Crystal & Space group & System & Theory & Result \\
\hline
Ca4MgS5 & I4/m, tetragonal & (001) surface & r²SCAN & ionization energy 5.16 eV \\
Cd2Ge2AsP3 & P2221, orthorhombic & - & G₀W₀@r²SCAN, with spin-orbit coupling where it matters, averaged at 300 K, over all directions & mean hole mass by G0W0 0.30 mₑ \\